- HfNbFe (Imma), on the lattice of TaNbFe: HSE06 lowest ω_opt(Γ) (< 0 if imaginary) 67.39 cm-1
- ScZrN (P-6m2): HSE06 lowest ω_opt(Γ) (< 0 if imaginary) 50.75 cm-1
- Pt6Ge2Si (P-62m, No. 189): MACE-MPA-0 (machine-learned potential) lowest ω_opt(Γ) (< 0 if imaginary) 36.53 cm-1
- PbGeP2 (I-42d), on the lattice of CdGeP2: rev-vdW-DF2 lowest ω_opt(Γ) (< 0 if imaginary) -96.20 cm-1
- YSc4GaN6 (P-3m1, No. 164): LDA lowest ω_opt(Γ) (< 0 if imaginary) 93.22 cm-1
- SrBO3 (P1): MACE-MPA-0 (machine-learned potential) lowest ω_opt(Γ) (< 0 if imaginary) 75.04 cm-1
- IrS2 (P42/mnm, No. 136): PET-MAD-S 1.6 (machine-learned potential) lowest ω_opt(Γ) (< 0 if imaginary) -120.3 cm-1
- BiHBr2 (P63/mmc): rVV10 lowest ω_opt(Γ) (< 0 if imaginary) -89.05 cm-1
- ZrSn2S3Se3 (P3m1, No. 156), +0.75% uniaxial strain along [11-20]: rVV10 lowest ω_opt(Γ) (< 0 if imaginary) 21.59 cm-1
- In2Ga3AsP4 (R3m, No. 160): r²SCAN lowest ω_opt(Γ) (< 0 if imaginary) 40.53 cm-1, lattice thermal conductivity (κxx + κyy + κzz)/3 at room temperature 22.98 W m-1 K-1, κL perpendicular to c at room temperature 26.32 W m-1 K-1, isotopically pure lattice thermal conductivity κ_pure at room temperature, averaged over x, y and z 23.41 W m-1 K-1
- TaNi (P4/mmm, No. 123): HSE06 lowest ω_opt(Γ) (< 0 if imaginary) 168.8 cm-1
- bixbyite In2O3, +3% biaxial strain in the (111) plane, other dimensions held: PBEsol lowest ω_opt(Γ) (< 0 if imaginary) 95.51 cm-1
- Ba2Pd3P (Pmm2, No. 25): PBEsol lowest ω_opt(Γ) (< 0 if imaginary) 48.75 cm-1, λ 0.642, mean free path of electrons at room temperature 3.323 nm
- Ca2MgGa3 (R-3m): PBEsol lowest ω_opt(Γ) (< 0 if imaginary) 86.99 cm-1, phonon-induced electrical resistivity parallel to the basal plane at room temperature 13.28 μΩ·cm, phonon-induced electrical resistivity in the c direction at room temperature 22.60 μΩ·cm, λ 0.489, mean free path of electrons at room temperature 7.448 nm
- KBr2 (C2/m, No. 12): AM05 lowest ω_opt(Γ) (< 0 if imaginary) 26.07 cm-1
- TiRu2RhAl2 (Cmmm, No. 65), +2.4% uniaxial strain along [010]: PBEsol lowest ω_opt(Γ) (< 0 if imaginary) 127.8 cm-1
- Ge2BiInTe5 (Cm, No. 8): PBEsol (remark: doubtful: differences from other cells or methods may come from unequal k-meshes, smearings or other settings) lowest ω_opt(Γ) (< 0 if imaginary) -41.78 cm-1
- MgZrIrIn (F-43m, No. 216): CAM-B3LYP lowest ω_opt(Γ) (< 0 if imaginary) 135.2 cm-1
- ordered Ge0.5Si0.5C (P-4m2, No. 115), +2.4% biaxial strain in the (001) plane: r²SCAN lowest ω_opt(Γ) (< 0 if imaginary) 290.1 cm-1, lattice thermal conductivity (κxx + κyy + κzz)/3 at room temperature 194.5 W m-1 K-1, κL perpendicular to c at room temperature 213.4 W m-1 K-1, c-axis phonon thermal conductivity κph at room temperature 156.7 W m-1 K-1, isotopically pure lattice thermal conductivity κ_pure at room temperature, averaged over x, y and z 276.4 W m-1 K-1
- Nb7Au (P4/mmm), at 4 GPa: r²SCAN lowest ω_opt(Γ) (< 0 if imaginary) 96.69 cm-1
- Sr2Cd4AlInSi2 (C2): PET-MAD-S 1.6 (machine-learned potential) lowest ω_opt(Γ) (< 0 if imaginary) 50.02 cm-1
- LiCu2Si (Fm-3m): PBEsol lowest ω_opt(Γ) (< 0 if imaginary) 141.4 cm-1, λ 0.269, mean free path of electrons at room temperature 18.96 nm
- La2Rh3Ge (R-3m, No. 166), -4.5% biaxial strain in the (0001) plane, other dimensions held: PET-OMat-S (machine-learned potential) lowest ω_opt(Γ) (< 0 if imaginary) 79.80 cm-1
- SrZn3 (R-3m, No. 166): PBEsol lowest ω_opt(Γ) (< 0 if imaginary) 57.36 cm-1, phonon-induced electrical resistivity parallel to the basal plane at room temperature 12.80 μΩ·cm, phonon-induced electrical resistivity in the c direction at room temperature 48.08 μΩ·cm, λ 0.540, mean free path of electrons at room temperature 7.459 nm
- TiNi2 (Cmcm, No. 63), +2% uniaxial strain along [010], other dimensions held: r²SCAN lowest ω_opt(Γ) (< 0 if imaginary) 116.7 cm-1
- AgAl (Pnma): PET-OMat-S (machine-learned potential) lowest ω_opt(Γ) (< 0 if imaginary) 30.49 cm-1
- RbAlPH (P63mc, No. 186): optPBE-vdW lowest ω_opt(Γ) (< 0 if imaginary) 62.09 cm-1
- WIrCuAl3 (P2/m, No. 10): PBEsol lowest ω_opt(Γ) (< 0 if imaginary) 94.86 cm-1
- HfZrSnS6 (Cm, No. 8), -1% biaxial strain in the (001) plane: r2SCAN+D3(BJ) lowest ω_opt(Γ) (< 0 if imaginary) 50.42 cm-1
- WMoAl2 (Cmmm): PBEsol lowest ω_opt(Γ) (< 0 if imaginary) -89.79 cm-1
- InGa3Al4As8 (R3m, No. 160), on the lattice of InGa3Al4P8: r²SCAN lowest ω_opt(Γ) (< 0 if imaginary) 27.30 cm-1
- K4IClBr2 (I-4, No. 82), +2.25% biaxial strain in the (001) plane, other dimensions held: PBEsol lowest ω_opt(Γ) (< 0 if imaginary) 36.35 cm-1, average electronic part of the relative permittivity 2.082, mean long-wavelength refractive index 1.443, Δn (ne − no) -0.004